r²SCAN with a full core hole gives an O atom (neighbours Ga at 1.83 Å (which has 4 O), Zn at 1.98 Å (4 O), Zn at 2.10 Å (4 O), In at 2.23 Å (6 O)) in amorphous InGaZnO4 (defect-free, quenched sample 8, 1 eV broadening, energy scale calibrated to ZnO's measured peak) (remark: such values missed their lab check; a learned potential made the glass) a photon energy at which the O K-edge absorption cross section first reaches 0.25 Mb of 532.20 eV, an E_centroid (O K-edge XAS, 528–548 eV) of 538.74 eV, an oxygen K-edge absorption peak energy (1st of 3 peaks) of 533.9 eV, a photon energy of O K-edge absorption peak 2 of 3 of 538.0 eV and an O K-edge XAS peak energy E_peak (3rd of 3) of 543.7 eV.